Computed values

crystal	case	functional	remark	net growth per cycle (GPC) of Ni at 400 °C [atoms/nm²]	net growth per cycle (GPC) of Si at 400 °C [atoms/nm²]
thermal ALD of NiSi on Ni/Si-terminated NiSi(111) from Ni(iPr-amd)2, then SiH4	doses: 10 Pa for 2 s then 100 Pa for 10 s, with 5 s purges, iPr-amd: N,N'-diisopropylacetamidinate	a mean-field microkinetic model on rev-vdW-DF2 (worse than guessing on published processes)	this model missed its lab check; growth from the precursor alone may be false; the precursor already loosens a ligand as it lands; the model has no sink for the precursor's carbon, so any that stays limits growth; no growth of NiSi, with solid C favoured; that may be false, as this functional puts deposition too far uphill; not yet steady	0.019	0.037